First-principles data

Q: What does r2SCAN+D3(BJ) give for a neutral vacant In site (next to 1 In and 3 Se) in hexagonal ordered In₀.₅Ga₀.₅Se [P-6m2, No. 187] (48-atom cell, from the pure elements) (remark: doubtful)?
A: The formation energy is 2.92 eV.

Task: estimate the HSE06 result for the hexagonal AlRbPH (11-20) surface [P6₃mc, No. 186] (5.9 Å film).
Answer: computed energy gap 1.80 eV

Task: estimate the TM result for Cd substituting for Sb in Nb5Ge2Sb [Fmmm] (1 in 4) (remark: doubtful: it includes the strain energy of another functional's geometry).
Answer: energy of substitution 1.56 eV

Task: estimate the PBEsol+D3(BJ) result for a neutral Al self-interstitial in tetragonal Al₂MgSe₄ [I-4, No. 82] (35-atom cell, from the pure elements) (remark: doubtful: it includes the strain energy of another functional's geometry).
Answer: formation energy 2.70 eV

Task: estimate the r2SCAN+rVV10 result for L12 Ni₃Mn.
Answer: average DOS within approximately ±0.4 eV of the Fermi level 0.670 states/eV per atom, electron spin polarization in an energy window around E_F -21.67 % and highest spin moment of any atom 3.594 μB
In experiments on it, the ordered moment is 3.2 μB (for Mn, ordered alloy).

Q: What does r2SCAN give for substitutional Ca on the Sc site in monoclinic wolframite scandium niobate (1 in 4)?
A: The energy of substitution is 4.25 eV.

Q: What does PBEsol give for a neutral vacant Zr site (site 4 of 4) in trigonal Ga₄Zr₈CN₃ [P-3m1, No. 164] (48-atom cell, from the pure elements)?
A: The formation energy is 3.91 eV.

Task: estimate the r2SCAN+rVV10 result for orthorhombic SnCd₂MgO₄ [Amm2, No. 38] (remark: doubtful: a label or description may not fit the structure that was computed).
Answer: computed width of the largest electronic gap close to E_F 0.868 eV

Q: What does rVV10 give for orthorhombic WTaS₄ [Pmmn, No. 59]?
A: The lowest ω_opt(Γ) (< 0 if imaginary) is 20.36 cm^-1.

Q: What does SevenNet-l3i5 (machine-learned potential) give for tetragonal NiTa₈ [I4/mmm, No. 139]?
A: The modulus of rigidity (Hill average) is 37.06 GPa, the isotropic Young's modulus in the Voigt–Reuss–Hill (VRH) scheme is 105.2 GPa, the elastic stiffness c11 is 253.1 GPa, the elastic stiffness c12 is 196.7 GPa, the elastic stiffness c13 is 197.4 GPa and the elastic stiffness c33 is 276.6 GPa.

Task: estimate the r2SCAN+rVV10 result for tetragonal Ni₂PdSc₃ [P4/mmm, No. 123].
Answer: volume per atom 16.2 A^3/atom

Task: estimate the r2SCAN+rVV10 result for substitutional I on the Te site in trigonal ordered W₀.₅Mo₀.₅Se₁.₅Te₀.₅ [P-3m1, No. 164] (1 in 8).
Answer: energy of substitution 1.02 eV